formula & space group & case & theory & remark & result & expt. \\
\hline
hcp Rh & P63/mmc & - & revPBE & doubtful & mean carrier speed at the Fermi energy 3.659 10⁵ m/s & - \\
alpha-ditantalum carbide & - & ε$_{biax}$ = -2% in the (0001) plane & DFT (PBEsol) & doubtful & mean carrier speed at the Fermi energy 3.884 10⁵ m/s & - \\
cubic chromium(III) nitride (CrN) & Fm$\bar{3}$m & at the lattice parameters of NbN & DFT (PBEsol) & - & mean carrier speed at the Fermi energy 2.177 10⁵ m/s; spin polarization near E$_F$ 79.25 %; maximum site-projected spin moment 2.802 μB & unstrained CrN (phase not stated): ordered moment 2.36 μB (for Cr, 4.2 K, low-temperature distorted phase, neutron diffraction) \\
cubic Co-Ti compound CoTi & Pm$\bar{3}$m & - & DFT (PBEsol) & - & mean carrier speed at the Fermi energy 3.253 10⁵ m/s & - \\
trigonal ZrSiCSn & P3m1 & - & DFT (PBE) & doubtful & mean carrier speed at the Fermi energy 2.633 10⁵ m/s & - \\
monoclinic Ga-Al compound GaAl & C2/m & - & DFT (r2SCAN) & - & mean carrier speed at the Fermi energy 13.40 10⁵ m/s & - \\
NiCu & P-6m2 & - & DFT (PBEsol) & - & mean carrier speed at the Fermi energy 3.431 10⁵ m/s & - \\
tetragonal Ta-Pt-Cu compound Ta$_2$PtCu & P4/mmm & - & DFT-LDA & doubtful & mean carrier speed at the Fermi energy 3.578 10⁵ m/s & - \\
Sb & P63/mmc & - & DFT (PBE) & - & mean carrier speed at the Fermi energy 10.26 10⁵ m/s & - \\
rhombohedral Pb$_2$CGe & R3m & - & DFT (PBE) & doubtful & mean carrier speed at the Fermi energy 5.508 10⁵ m/s & - \\
NiPd & P-6m2 & - & DFT (PBEsol) & doubtful & mean carrier speed at the Fermi energy 2.024 10⁵ m/s & - \\
hcp Y & P63/mmc & - & DFT (r2SCAN) & doubtful & mean carrier speed at the Fermi energy 2.841 10⁵ m/s & - \\
trigonal Tl-Ga-Bi compound TlGaBi$_2$ & P3m1 & at the lattice parameters of InGaBi$_2$ & SCAN & doubtful & mean carrier speed at the Fermi energy 3.486 10⁵ m/s & - \\
CoCu & Pmmn & - & TPSS & doubtful & mean carrier speed at the Fermi energy 3.156 10⁵ m/s & - \\
cubic Cr-Fe-Co-Cd compound CrFeCoCd & F$\bar{4}$3m & - & DFT (PBEsol) & - & mean carrier speed at the Fermi energy 1.250 10⁵ m/s; maximum site-projected spin moment 2.649 μB & - \\
cubic holmium monoarsenide (HoAs) & Fm$\bar{3}$m & ε$_{biax}$ = -3% in the (110) plane & revTPSS & not the ground state & mean carrier speed at the Fermi energy 1.418 10⁵ m/s; maximum site-projected spin moment 3.734 μB & - \\
NiAs-type titanium(II) telluride & - & - & DFT (r2SCAN) & doubtful & mean carrier speed at the Fermi energy 2.104 10⁵ m/s & - \\
tetragonal indium monobismuthide (InBi) & P4/nmm & -2.4% uniaxial strain parallel to [001] & PBEsol+SOC & - & mean carrier speed at the Fermi energy 4.796 10⁵ m/s & - \\
cubic Co-Mo compound CoMo & Pm$\bar{3}$m & - & DFT (PBE) & doubtful & mean carrier speed at the Fermi energy 3.404 10⁵ m/s & - \\
orthorhombic Ba-Sn compound BaSn & Cmcm & - & DFT-LDA & doubtful & mean carrier speed at the Fermi energy 3.379 10⁵ m/s & - \\
B2 ScAg & Pm$\bar{3}$m & - & rev-vdW-DF2 & doubtful & mean carrier speed at the Fermi energy 4.417 10⁵ m/s & - \\
RuPt2Ni & P4/mmm & -1.2% uniaxial strain along [110] & DFT (PBEsol) & doubtful & mean carrier speed at the Fermi energy 2.764 10⁵ m/s & - \\
NaCu2 & P6/mmm & - & DFT (PBE) & doubtful & mean carrier speed at the Fermi energy 9.671 10⁵ m/s & - \\
rhombohedral PbSiPAs & R3m & P = 8 GPa & rev-vdW-DF2 & - & mean carrier speed at the Fermi energy 10.78 10⁵ m/s & - \\